amorphous multicomponent oxide with In, Ga and Zn cations in a mole ratio of 1:3:6, O atom (bonded to 1 In and 3 Zn; 3.73 Å from the defect) at an O vacancy holding one H (charge +1; as H on metal; the missing O was bonded to 1 In, 1 Ga and 2 Zn; nearest metals Ga at 1.9 Å, Zn at 2.0 Å, Zn at 2.4 Å, In at 2.8 Å and Zn at 3.6 Å) / LAK on r2SCAN geometries (remark: such values missed their lab check; a learned potential made the glass) / oxygen-17 quadrupolar coupling C_Q -2.50 MHz
amorphous In-Ga-Zn oxide (In:Ga:Zn = 4:2:3), O atom (bonded to 1 In, 1 Ga and 1 Zn at 1.84 to 2.13 Å), defect-free, quenched sample 3 / r2SCAN with semicore states (remark: such values missed their lab check; a learned potential made the glass) / oxygen-17 quadrupolar coupling C_Q 4.41 MHz
amorphous multicomponent oxide with In, Ga and Zn cations in a mole ratio of 1:1:2, O atom (bonded to 2 In and 1 Zn; to 3 In and 1 Zn without the defect; 2.30 Å from the defect) at an O vacancy (charge +2; the missing O was bonded to 2 In and 2 Zn; nearest metals Zn at 2.0 Å, In at 2.4 Å, In at 2.4 Å, Zn at 3.0 Å and Ga at 3.4 Å) / DFT-r2SCAN (remark: such values missed their lab check; a learned potential made the glass; includes a lasting rearrangement of the glass) / oxygen-17 quadrupolar coupling C_Q 6.23 MHz / EFG tensor asymmetry 0.35
amorphous InGaZnO₄, O atom (bonded to 3 In and 1 Zn; 3.33 Å from the defect) at an O vacancy holding one H (charge +1; as H on metal; the missing O was bonded to 1 In, 2 Ga and 1 Zn; nearest metals Ga at 1.8 Å, Zn at 2.1 Å, In at 2.3 Å, Ga at 2.3 Å and Ga at 3.4 Å) / LAK on r2SCAN geometries (remark: such values missed their lab check; a learned potential made the glass) / oxygen-17 quadrupolar coupling C_Q 2.64 MHz
amorphous Ga₂O₃, O atom (bonded to 3 Ga; 2.48 Å from the defect) at an O vacancy (charge +2; the missing O was bonded to 3 Ga; nearest metals Ga at 2.3 Å, Ga at 2.4 Å, Ga at 2.7 Å, Ga at 3.0 Å and Ga at 3.3 Å) / DFT-r2SCAN (remark: such values missed their lab check; a learned potential made the glass) / oxygen-17 quadrupolar coupling C_Q 5.41 MHz / EFG tensor asymmetry 0.44
amorphous In-Ga oxide (In:Ga = 1:1), O atom (bonded to 1 In and 2 Ga at 1.86 to 2.18 Å), defect-free, quenched sample 3 / LAK on r2SCAN geometries (remark: such values missed their lab check; a learned potential made the glass) / oxygen-17 quadrupolar coupling C_Q 5.29 MHz
amorphous indium zinc oxide with an atomic In:Zn ratio of 1:1, O atom (bonded to 3 In and 1 Zn; 2.62 Å from the defect) at interstitial H (charge -1; as H on metal; nearest metals In at 1.8 Å, Zn at 1.9 Å, In at 2.5 Å, In at 2.8 Å and Zn at 2.8 Å) / DFT-r2SCAN (remark: such values missed their lab check; a learned potential made the glass; usually not the lowest form at this charge) / oxygen-17 quadrupolar coupling C_Q 2.43 MHz / EFG tensor asymmetry 0.77
amorphous indium gallium oxide with an atomic In:Ga ratio of 2:1, O atom (bonded to 4 In at 2.10 to 2.34 Å), quenched structure 1, no defects / HSE06 on r2SCAN geometries (remark: such values missed their lab check; a learned potential made the glass) / oxygen-17 quadrupolar coupling C_Q -2.10 MHz